Computed values

diamond cubic silicon in No. 227, substitutional Ba dopant / r2SCAN with HSE06 band edges / luminescence band width at room temperature for capture of an electron by the defect with charge +1 0.20 eV
Y5Ge0.75Ga2.25 in No. 193, random mixed crystal / r2SCAN / mean Y–Ge NN distance 3.06 Å / mean Y–Ga NN distance 3.07 Å
ω-Zr in P6/mmm, (10-10) surface, ending in Zr over Zr / r2SCAN / workfunction 3.5 eV [experimental value: Zr (P63/mmc): work function 3.9 eV (thermionic emission)]
Sr3Al2As4 in No. 15, (110) surface plane, terminated by AlAs over Sr, from the bulk band edges / HSE06 / electron affinity 2.1 eV
Zn4SeS3 in P-43m, (110) surface, ending in Zn2S2 over Zn2SeS and, on the other side, ending in Zn2SeS over Zn2S2 / r2SCAN / mean E_surf 0.50 J m-2 / mean direction-averaged surface stress (tensile positive) 0.2 N/m
KCa4(BO3)3 in No. 40, Be atom occupying a B lattice site, Wyck. 4b, frac. coords. 0.25 0.33 0.82 / r2SCAN with HSE06 band edges / unpaired electron number in the q = +1 state 0.00 / unpaired electron number in the q = 0 state 1 / unpaired electron number in the q = -1 state 0.00
ZrSnS3 in Pnma, Sn on Zr's site, in the growth that favours it most / r2SCAN+rVV10 with HSE06 band edges / formation energy (EF = Eg/2) 0.33 eV
YAgSn in No. 186, interchange of one Ag atom and one Sn atom, charge: 0 / r2SCAN / energy cost of swapping two nearby atoms 1.88 eV
BaMg2Pt in No. 63, (100) surface plane, terminated by BaMg2Pt over BaMg2Pt / r2SCAN / surface energy σ 0.8 J m-2
V5Ge in Cmmm, (110) surface, ending in half a plane of Ge over V / r2SCAN / Ge surface-atom displacement along the outward normal, referenced to the slab center -0.13 Å
Ba2ScO3F in No. 107, vacancy on the O sublattice, Wyckoff site 4b, x = 0, y = 0.5, z = 0.14, growth conditions minimizing the defect formation energy / r2SCAN with HSE06 band edges (remark: further charges may be stable) / formation energy (EF = Eg/2) -0.57 eV
type-II clathrate germanium, interstitial H / r2SCAN with HSE06 band edges (remark: further charges may be stable) / ZPL energy for hole capture by the -1 charge state 1.18 eV / reorganization energy for hole capture by the q = -1 defect 0.26 eV / peak photon energy emitted if hole capture by the -1 charge state is radiative 0.92 eV / emission FWHM at room temperature for hole capture in charge state -1 0.29 eV